We ran r2SCAN meta-GGA on SrNiGe3 (I4mm) and found that its mean atomic volume is 19 Å^3/atom.
We ran r²SCAN+rVV10 on NiO2 (P42/mnm) (no spin) and found that its mean atomic volume is 9 Å^3/atom.